Within DFT-r2SCAN, gamma-brass Rh2Zn11 is found to have a main component Vzz of the EFG tensor at Rh of -1.09 ×10²¹ V/m² and an asymmetry parameter of the electric field gradient at Rh of 0.00.
Within DFT-r2SCAN, PdAu3Zn2 (space group C2/m) is found to have a main component Vzz of the EFG tensor at Pd of 3.98 ×10²¹ V/m², an asymmetry parameter of the electric field gradient at Pd of 0.67, a magnitude of e²qQ/h at the Pd site of 63.5 MHz and a highest NQR transition frequency for Pd of 17.7 MHz.
Within r2SCAN+rVV10, AlAs2Cs2Tl (space group No. 72) is found to have a main component Vzz of the EFG tensor at Cs of -5.33 ×10²¹ V/m², an asymmetry parameter of the electric field gradient at Cs of 0.73, a magnitude of e²qQ/h at the Cs site of 0.442 MHz, a highest NQR transition frequency for Cs of 0.089 MHz, a main component Vzz of the EFG tensor at Tl of 13.6 ×10²¹ V/m² and an asymmetry parameter of the electric field gradient at Tl of 0.01.
Co3Se2S2 (space group C2/m) was studied in DFT-r2SCAN, where its main component Vzz of the EFG tensor at Se equals -4.46 ×10²¹ V/m², its asymmetry parameter of the electric field gradient at Se equals 0.70, its main component Vzz of the EFG tensor at S equals 1.81 ×10²¹ V/m², its asymmetry parameter of the electric field gradient at S equals 0.12, its magnitude of e²qQ/h at the S site equals 3.04 MHz and its highest NQR transition frequency for S equals 1.52 MHz.
Within DFT-r2SCAN, Zr6Pt2P (space group P-62m) is found to have a main component Vzz of the EFG tensor at P of -1.97 ×10²¹ V/m² and an asymmetry parameter of the electric field gradient at P of 0.00.
Mg2Rh4Si3 (space group No. 64) was studied in DFT-r2SCAN, where its main component Vzz of the EFG tensor at Mg equals -0.48 ×10²¹ V/m², its asymmetry parameter of the electric field gradient at Mg equals 0.59, its magnitude of e²qQ/h at the Mg site equals 2.33 MHz and its highest NQR transition frequency for Mg equals 0.659 MHz.
C7H7MnN7O (space group No. 9) was studied in r2SCAN+rVV10, where its main component Vzz of the EFG tensor at Mn equals -1.98 ×10²¹ V/m², its asymmetry parameter of the electric field gradient at Mn equals 0.79, its magnitude of e²qQ/h at the Mn site equals 15.8 MHz, its highest NQR transition frequency for Mn equals 4.33 MHz, its main component Vzz of the EFG tensor at O equals -16.1 ×10²¹ V/m² and its asymmetry parameter of the electric field gradient at O equals 0.12.
Within r2SCAN+rVV10, Se3SnSr (space group No. 14) is found to have a main component Vzz of the EFG tensor at Sr of -4.63 ×10²¹ V/m², an asymmetry parameter of the electric field gradient at Sr of 0.32, a magnitude of e²qQ/h at the Sr site of 34.2 MHz, a highest NQR transition frequency for Sr of 5.65 MHz, a main component Vzz of the EFG tensor at Sn of -7.67 ×10²¹ V/m² and an asymmetry parameter of the electric field gradient at Sn of 0.34.